| Crystal | Space group | Case | Functional | Volume [Å³/atom] |
|---|---|---|---|---|
| B2 IrAl | Pm-3m, No. 221 | +1.5% (111) biaxial strain | PBEsol | 13.7 |
| PdCoAuIn | Pmmm, No. 47 | - | vdW-DF-cx | 15.7 |